Computed values

crystal	case	theory	remark	bulk modulus (Voigt–Reuss–Hill average) [GPa]	isotropic aggregate shear modulus, (GV + GR)/2 [GPa]
lanthanum- and aluminum-doped Pca2_1 HfO2 with the two dopants on 6.25% and 6.25% of the cation sites respectively and 3.12% of the O sites vacant for charge compensation	zero pressure, one Hf28La2Al2O62 SQS	LDA	not checked against measurements; the polar phase is strongly distorted	205	82
polar orthorhombic (Pca21) HfO2 with N on 1.56% of the anion sites and F on 1.56% of the anion sites	Hf32O62NF supercell, zero stress	r²SCAN	not checked against measurements	223	117
monoclinic (P21/c) HfO2 with Be on 3.12% of the cation sites and compensating vacancies on 1.56% of the O sites	stress-free, one quasi-random Hf31BeO63 cell	r2SCAN+rVV10	not checked against measurements	195	99
Sn-doped tetragonal HfO2 (P42/nmc) with 3.12% of the cation sites substituted	zero pressure, one Hf31SnO64 SQS	r2SCAN+rVV10	not checked against measurements	198	67